Simulation summary

LiBrF4 (No. 82) | rev-vdW-DF2 | orientationally averaged effective hole mass (harmonic average): 5.193 m0